monoclinic Ta₃Nb₈ [C2/m, No. 12]
functional: r2SCAN
Ta 5d electron count per atom (filled states): 3.9
tantalum 5d band centre (filled states only, Fermi level at zero): -1.67 eV
Nb 4d electron count per atom (filled states): 4.3
niobium 4d band centre (filled states only, Fermi level at zero): -1.65 eV

monoclinic K₂Zn(NH₂)₄ (potassium tetraamidozincate) [P2₁/c, No. 14]
functional: r2SCAN shifted to the HSE06 gap
zero-frequency electronic refractive index: 1.63
optical dielectric constant: 2.67
index of refraction at 589 nm: 1.66
double refraction at long wavelengths: 0.032
birefringence Δn at 589 nm: 0.043
Abbe number V_d: 31

orthorhombic Rb₂Au₂ZrTe₄ [C222, No. 21]
functional: r2SCAN+rVV10
nearest-neighbour bond length d(Au–Te): 2.77 Å
nearest-neighbour bond length d(Zr–Te): 2.77 Å
nearest-neighbour bond length d(Rb–Te): 3.78 Å

rhombohedral TlIn₂UI₆ [R3, No. 146]
functional: r2SCAN+U
energy above the convex hull: 38 meV atom⁻¹
ρ: 4.93 g/cm^3

orthorhombic SrCaGa₄O₈ [Imm2, No. 44]
functional: r2SCAN
energy above the convex hull: 64 meV atom⁻¹
atomization energy per atom: 5.11 eV atom⁻¹
ρ: 4.57 g/cm^3

triclinic HoPSe₄ [P1̄, No. 2]
functional: HSE06
remark: 4f levels left out
theoretical VBM–CBM gap: 1.96 eV

tetragonal Mg₄GaSn₂ [I4/mmm, No. 139]
functional: r2SCAN
Ga 4s electron count per atom (filled states): 1.7
gallium 4s band centre (filled states only, Fermi level at zero): -5.73 eV
Ga 4p electron count per atom (filled states): 2.9
gallium 4p band centre (filled states only, Fermi level at zero): -2.83 eV
Sn 5s electron count per atom (filled states): 1.7
tin 5s band centre (filled states only, Fermi level at zero): -7.33 eV

cubic MgCoIrSn [F4̄3m, No. 216]
functional: r2SCAN
density of states at the Fermi level: 0.25 per eV per atom

tetragonal Pt₇SnSb₂ [I4/mmm, No. 139]
functional: r2SCAN
bare conduction-electron plasma energy E_p: 3.52 eV
minimum unscreened plasma energy over polarizations: 3.41 eV
energy of the lowest-lying plasmon: 19.78 eV
−ε′/ε″ (633 nm): 0.30
solar-weighted absorptance of an optically thick sample: 37 %
T_vis of a 10 nm film: 22 %

monoclinic CsCuSeBr₆ [C2, No. 5]
functional: r2SCAN+rVV10 shifted to the HSE06 gap
n(589 nm) nearly ⊥ ab: 2.45
refractive index for 589 nm light polarised at an angle of 8° to the a-axis: 3.69
RI at 589 nm (along b): 3.76

tetragonal Rh₂PdGa₂ [P4/mbm, No. 127]
functional: r2SCAN
average net Bader charge per Rh atom: -0.51 e
average net Bader charge per Pd atom: -0.19 e
average net Bader charge per Ga atom: 0.60 e

Ni10Ga6B [P-31m]
functional: r2SCAN
Ni 3d electron count per atom (filled states): 8.9
nickel 3d band centre (filled states only, Fermi level at zero): -2.06 eV
Ga 4s electron count per atom (filled states): 1.2
gallium 4s band centre (filled states only, Fermi level at zero): -7.44 eV
Ga 4p electron count per atom (filled states): 2.5
gallium 4p band centre (filled states only, Fermi level at zero): -4.26 eV